Simulation summary

crystal & space group & case & functional & VBM depth below vacuum [eV] & observed \\
\hline
(001)-oriented HgP$_{2}$ surface & No. 96 & 14.7-Å-thick slab & r2SCAN & 4.9 & - \\
NiC$_{4}$N$_{2}$H$_{8}$O$_{4}$ & No. 12 & sheet, 2 monolayers & rVV10 & 5.0 & - \\
(010)-oriented BeZnSe$_{2}$ surface & No. 31 & 7.6-Å-thick slab & r2SCAN & 5.9 & - \\
SnO$_{2}$ & No. 164 & sheet, 2 monolayers & r2SCAN+D3(BJ) & 8.7 & SnO2 (P42/mnm): ionisation energy = 7.9 eV \\
(001)-oriented ordered Mg$_{0.5}$Hg$_{0.5}$O surface & No. 15 & 8.0-Å-thick slab & LDA & 6.1 & - \\
(100)-oriented CdHg$_{4}$SeTe$_{4}$ surface & No. 44 & 9.1-Å-thick slab & PBEsol & 5.0 & - \\
CdI$_{2}$ & - & sheet & PBEsol & 6.3 & - \\
(11$\bar{2}$0)-oriented CuPt-ordered InP$_{0.5}$As$_{0.5}$ surface & - & 8.5-Å-thick slab & r2SCAN & 5.3 & - \\